Simulation summary

InTi₄SiC₂ (P6̄m2), (112̄0) facet, t_film = 6.1 Å / r2SCAN+SOC / DOS within ~0.2 eV of E_F: 0.620 states/eV per atom
cobalt titanium selenide CoTi₂Se₄, thin film exposing the (110) face, thickness ~10 Å, S replacing the outermost Se atoms / DFT-r2SCAN / DOS within ~0.2 eV of E_F: 0.398 states/eV per atom / spin polarisation near the Fermi level: -22.95 % / maximum local spin moment: 1.564 Bohr magnetons
Fe4Rh5Zn (P4/mmm), (110) surface, 8.4 Å film / WC / DOS within ~0.2 eV of E_F: 0.735 states/eV per atom / spin polarisation near the Fermi level: -43.99 % / maximum local spin moment: 3.134 Bohr magnetons
calcium iridium silicide CaIr₄Si₂ (P4₂/mnm), (001) facet, t_film = 5.7 Å / DFT-HSE06 / DOS within ~0.2 eV of E_F: 0.623 states/eV per atom
intermetallic CoSn, thin film exposing the (101̄0) face, thickness ~10 Å, Pb replacing the outermost Sn atoms / BEEF-vdW / DOS within ~0.2 eV of E_F: 0.987 states/eV per atom / spin polarisation near the Fermi level: -53.68 % / maximum local spin moment: 1.066 Bohr magnetons
intermetallic MgSc₃Pd₂ (P4/mmm), (110) facet, t_film = 9.5 Å / DFT-r2SCAN / DOS within ~0.2 eV of E_F: 0.878 states/eV per atom
theta-Ga₂Cu / v2-sregTM / DOS within ~0.2 eV of E_F: 0.250 states/eV per atom / mean Fermi velocity ⟨v_F⟩: 11.24 10⁵ m/s
Fe3Ir, (100) film, about 8 Å thick ({0001} on the underlying hexagonal axes), with Ru for the outermost Fe / DFT (LDA) / DOS within ~0.2 eV of E_F: 1.291 states/eV per atom / spin polarisation near the Fermi level: 8.40 % / maximum local spin moment: 0.757 Bohr magnetons
intermetallic Ti₃Cu₂ (I4/mmm), (110) facet, t_film = 6.5 Å / HISS / DOS within ~0.2 eV of E_F: 0.723 states/eV per atom
magnesium ruthenium cobalt germanide MgRuCoGe (F4̄3m), (110) facet, t_film = 14.6 Å / r2SCAN+rVV10 / DOS within ~0.2 eV of E_F: 0.628 states/eV per atom
Pd2AuSn4 (R-3m), (10-11) surface, 11.2 Å film / DFT-r2SCAN / DOS within ~0.2 eV of E_F: 0.304 states/eV per atom
intermetallic Mg₂In₃ (R3̄m) / DFT-PBEsol / DOS within ~0.2 eV of E_F: 0.408 states/eV per atom
Ru5Ir (P-62m), (10-10) surface, 4.0 Å film / DFT-PBEsol (remark: doubtful) / DOS within ~0.2 eV of E_F: 1.556 states/eV per atom
intermetallic Mg₃Pd (P6₃/mmc), (112̄0) facet, t_film = 4.6 Å / DFT (LDA) (remark: doubtful) / DOS within ~0.2 eV of E_F: 0.428 states/eV per atom
terbium nickel phosphide TbNi₂P₂ (I4/mmm), (100) facet, t_film = 3.8 Å / DFT-HSE06 / DOS within ~0.2 eV of E_F: 0.386 states/eV per atom / spin polarisation near the Fermi level: 52.07 % / maximum local spin moment: 6.096 Bohr magnetons
Co2Ni7, (11-20) film, about 8 Å thick ({211} on the underlying cubic axes) / DFT-HSE06 / DOS within ~0.2 eV of E_F: 0.171 states/eV per atom / spin polarisation near the Fermi level: 15.81 % / maximum local spin moment: 2.091 Bohr magnetons
intermetallic Ta₆Ru₇ (R3̄m), (101̄1) facet, t_film = 13.1 Å / BEEF-vdW / DOS within ~0.2 eV of E_F: 0.974 states/eV per atom
intermetallic Nb₂Pt₃ (Immm) / DFT-PBEsol / DOS within ~0.2 eV of E_F: 0.581 states/eV per atom / Hill shear modulus: 116.4 GPa / aggregate Young's modulus Y (VRH): 304.0 GPa / Hill-averaged Poisson ratio: 0.305 / isotropic aggregate V_P: 5.055 km/s / transverse acoustic velocity v_T in polycrystalline form: 2.675 km/s
RbO2F2 (C2/m), (100) surface, 13.3 Å film / DFT-r2SCAN / DOS within ~0.2 eV of E_F: 0.238 states/eV per atom
Ti5RuFe4 (P4/mmm), (110) surface, 4.2 Å film / DFT-PBEsol / DOS within ~0.2 eV of E_F: 1.217 states/eV per atom
uranium boride UB₁₂ (Fm3̄m), (001) facet, t_film = 11.1 Å / rVV10 / DOS within ~0.2 eV of E_F: 0.418 states/eV per atom
intermetallic TiPtCuAl (F4̄3m), (110) facet, t_film = 6.5 Å / r2SCAN+SOC / DOS within ~0.2 eV of E_F: 0.657 states/eV per atom
intermetallic AuAl (P4/nmm) / vdW-DF-cx / DOS within ~0.2 eV of E_F: 0.273 states/eV per atom / mean Fermi velocity ⟨v_F⟩: 8.500 10⁵ m/s
Mg4AgIn5, (110) film, about 9 Å thick, with Sn for the outermost In / DFT-PBEsol / DOS within ~0.2 eV of E_F: 0.394 states/eV per atom